With HSE06, we obtain for a (010)-oriented monoclinic In2AlPSb2 surface in Cm (4.4 Å film) a computed Eg (direct) of 2.204 eV.